Simulation summary

With r2SCAN-D4/SMD//B3LYP-D4, we obtain for the aqueous cleavage of the Si-O bond of SiF3-OSi(CH3)3 (a cluster model of a silylated oxide or low-k film) by water (helped by H3PO4) (3 further explicit waters, etchant at 1 mol/L, associative path) (remark: this method missed its lab check) a free energy of the pre-reaction complex with respect to the isolated reactants at 25 °C of 27.5 kJ mol⁻¹, a Gibbs free energy of the first transition state (Si-O bond formation) relative to the separated reactants at 25 °C of 45.4 kJ mol⁻¹, a free energy of intermediate 1 (adduct) at 25 °C with respect to the separated reactants of 19.5 kJ mol⁻¹, a ΔG of the second intermediate vs. separated reactants (adduct, 25 °C) of 15.9 kJ mol⁻¹, a Gibbs free energy of TS3 (H transfer) relative to the separated reactants at 25 °C of 34.6 kJ mol⁻¹ and a free energy of adduct intermediate IM3 with respect to the isolated reactants at 25 °C of 38.9 kJ mol⁻¹.